Simulation summary

Q: What does r²SCAN+rVV10 on r²SCAN geometries give for (100) cleavage through a layer of substitutional Si on N sites in cubic TiN in Fm$\bar{3}$m (Si at 2.79 atoms per nm² = 1 per 4 primitive cells of the plane, no net charge, fracture between atomic planes spaced 2.12 Å, Ti+N-terminated on both sides) (remark: not checked against measurements)?
A: The segregation energy per Si atom from the bulk to the relaxed fracture surface (negative for an embrittler) is -4.38 eV, the relative change in relaxed work of separation with respect to the pure crystal is -54.8 % and the Griffith work of fracture after relaxation (both fracture surfaces together) is 1.616 J m-2.